Simulation summary

We ran DD-PBE0 on HSE06 geometries on Al-site Y adjacent to Al-site Li in wurtzite AlN (charge -1, spin 1/2, about Cs symmetry, nucleus: Al with 4 N at 1.84 to 1.91 Å, 1.84 Å from the atom with the most spin, mean of 2 alike) (remark: the isotropic part lacks core polarization) and found that its ²⁷Al isotropic hyperfine coupling constant is -25.4 MHz and its ²⁷Al dipolar hyperfine coupling b (A∥ = a_iso + 2b) is 0.87 MHz.